Computed values

| Crystal | Symmetry | System | Functional | Change in volume [%] |
|---|---|---|---|---|
| hafnium niobium oxide HfNbO₄ | I-4m2, No. 119 | pressure: 8 GPa | r²SCAN | -4.509 |